gaseous TaF4(NiPr2)⁺ (doublet, cation of: (diisopropylamido)tetrafluorotantalum) was studied in ωB97X-D3(BJ) (remark: the ion is at best metastable), where its θ_max(F–Ta–N) equals 125 deg.